First-principles data

- plumbous fluoride (PbF2), slab model of the (001) surface, thickness t ≈ 8 Å: GLLB-SC calculated band gap Eg 7.5 eV
- orthorhombic ZrSnS4 (110) [No. 74], film thickness 5.1 Å: HSE06@PBE calculated band gap Eg 2.2 eV
- Sn2SiGe3 [Cm]: PBE+D3(BJ) calculated band gap Eg 0.0 eV
- Ge2P2Te [P-3m1], sheet, 1 layer: PBE+D3(BJ) calculated band gap Eg 0.0 eV
- rhombohedral CsRb3Au7Sn2 [No. 160]: PBE+D3(BJ) calculated band gap Eg 0.0 eV
- cubic manganous sulfide (MnS) [No. 225], (001) surface plane, film thickness 9.9 Å: LDA (VWN) (remark: not the ground state) calculated band gap Eg 0.0 eV
- trigonal tin(IV) oxide (SnO2) [No. 154]: hybrid DFT (HSE06) calculated band gap Eg 3.4 eV [lab value: SnO2 (rutile, P42/mnm): band gap = 3.7 eV (0 K)]
- GeBi2Te4 [R3m], sheet, 2 layers: DFT (PBE) calculated band gap Eg 0.0 eV [lab value: bulk GeBi2Te4 (R-3m): band gap = 0.18 eV]
- monoclinic BiSbTe3 [No. 11]: HSE06@PBE calculated band gap Eg 0.5 eV
- monoclinic ordered Hf0.8Zr0.2Se2 [No. 12], 2D slab, 2L: rev-vdW-DF2 calculated band gap Eg 0.4 eV
- monoclinic ordered Sc0.8In0.2N (100) [No. 12], film thickness 13.8 Å: DFT (PBE) calculated band gap Eg 0.0 eV
- rhombohedral BiSbSeTe2 [No. 160], 2D slab, 2L: r2SCAN+D3(BJ) calculated band gap Eg 0.6 eV
- cubic CoAl3 (111) [No. 221], film thickness 13.0 Å: DFT (PBE) calculated band gap Eg 0.0 eV
- rhombohedral PbCdSSe (11-20) [No. 160], film thickness 6.3 Å: DFT (r2SCAN) calculated band gap Eg 2.0 eV
- ilmenite-type lithium metaniobate (0001), film thickness 14.2 Å: DFT (PBEsol) calculated band gap Eg 4.0 eV [lab value: bulk LiNbO3 (trigonal, R3c): band gap = 4.0 eV]
- gallium monoselenide (GaSe), 2D slab: DFT-LDA calculated band gap Eg 1.8 eV